Simulation summary

crystal	space group	system	theory	remark	result	experimental value
MgZn2Te3	I-4m2, no. 119	(100) face, 4.4 Å film	HSE06	-	electron affinity (EA) 2.88 eV	-
Hf2S	P63/mmc, no. 194	Mn_Hf defect, 1 in 16	optPBE-vdW	doubtful: it includes the strain energy of another functional's geometry	substitutional energy 2.61 eV	-
NbAsTe	C2/m, no. 12	-	r2SCAN+SOC	-	mean density of states in a window of roughly ±0.4 eV centred on EF 0.579 states/eV per atom	-
HfZrW2C4	C2/m, no. 12	neutral V_C defect (next to 1 Hf, 3 W and 2 Zr), 32-atom cell	PBEsol	doubtful: it relaxed to a cell whose proportions differ from the given one's by over 8%	mean density of states in a window of roughly ±0.4 eV centred on EF 0.312 states/eV per atom	-
Cd2HgS3	P3m1, no. 156	neutral Hg_Cd defect (site 2 of 2), 24-atom cell, from the pure elements	PET-OMat-S (machine-learned potential)	-	E_form 1.05 eV	-
PuP	Fm-3m	-	HSE06	-	highest spin magnetic moment among all atomic sites 4.892 μ_B	ordered moment 0.77 μB (NaCl type, for Pu, neutron diffraction)
Ca3Ag2Ge4	C2/m, no. 12	(010) face, 6.5 Å film	r²SCAN	-	work function φ 3.74 eV	-
In7GaAs5Sb3	Pm, no. 6	neutral V_As defect (site 5 of 5), 32-atom cell, from the pure elements	LDA	doubtful: it includes the strain energy of another functional's geometry	E_form 2.47 eV	-
BaBi2O6	Fddd	(010) surface, 8.1 Å film	HSEsol	-	electron affinity (EA) 4.70 eV	-
Cd2HgTe3	Cc	-	Stillinger-Weber (force field)	-	volume 33.9 A^3/atom	-
SrZnO2	P3121, no. 152	-	r²SCAN	-	second-order elastic constant C33 137.2 GPa; second-order elastic constant C44 35.16 GPa; νH 0.355; vL (polycrystal) 5.378 km s⁻¹; transverse wave speed cT in a polycrystalline solid 2.549 km s⁻¹; ΘD (elastic) 344.8 K	-
Li2SnO3	Cmc21, no. 36	-	HSE06@PBE	-	calculated band gap Eg 3.71 eV	-
NaTaN2	I-42d, no. 122	neutral V_N defect, 32-atom cell	r2SCAN+D3(BJ)-ATM	-	M_tot per cell 1 μ_B; highest spin magnetic moment among all atomic sites 0.084 μ_B	-
KLiO	Cmce, no. 64	(010) face, 9.5 Å film	HISS	-	calculated band gap Eg 3.51 eV	-
Ag2AsSe3	Imm2, no. 44	-	PET-MAD-S 1.6 (machine-learned potential)	-	volume 25.8 A^3/atom	-
CaRu2Zn2B	P4/mmm, no. 123	neutral V_Ru defect, 24-atom cell, from the pure elements	SCAN+rVV10	doubtful: it includes the strain energy of another functional's geometry	E_form 2.22 eV	-
Sn2S3Te	-	neutral V_Sn defect (next to 5 S and 1 Te) in a sheet, 36-atom cell	r²SCAN	-	geometric thickness (center to center of the outermost atoms) 3.836 Å; mean radial displacement of the defect's first coordination shell (positive outward) -0.288 Å; largest displacement of a host atom 2.481 Å	-
TeSe2	C2	-	DD-RSH-CAM	-	calculated widest band gap in the vicinity of the Fermi level 1.052 eV; calculated gap between the highest occupied and lowest unoccupied levels 1.052 eV	-
Zn5SeTe4	I-4m2, no. 119	Al_Zn defect (site 2 of 3), 1 in 15	r²SCAN	-	lattice parameter a 4.288 Å; c 30.18 Å; average bond length at the dopant site (4 nearest neighbors) 2.659 Å; change in average atomic volume 1.474 %	-
Pt4Se5STe2	P1, no. 1	-	r2SCAN+D3(BJ)	-	D_calc 9.412 g/cc; nearest-neighbor distance averaged over all atoms 2.510 Å; lattice parameter a 6.416 Å; lattice constant b 6.432 Å; c 7.573 Å; mean bond length at the Se site for 3-fold coordination 2.536 Å	-
In3AlGaP5	C2221, no. 20	-	HSE06	-	mixing energy relative to In3Ga2P5 and In3Al2P5 in the I-4m2 structure 0.881 meV atom⁻¹	-
NbMoSSe3	Pmm2, no. 25	neutral V_Nb defect (next to 6 Se), 24-atom cell	MGGAC	doubtful: the cell, or its vacuum, may be too small for this result	mean density of states in a window of roughly ±0.4 eV centred on EF 0.366 states/eV per atom	-
RbCuMnTe2	Imm2, no. 44	neutral V_Mn defect, 30-atom cell	DD-RSH-CAM	-	calculated widest band gap in the vicinity of the Fermi level 2.013 eV; calculated gap between the highest occupied and lowest unoccupied levels 0.000 eV; M_tot per cell 3 μ_B; highest spin magnetic moment among all atomic sites 4.558 μ_B	-
NaGaAs	C2/m, no. 12	(001) face, 7.1 Å film	rVV10	-	IP 3.38 eV	-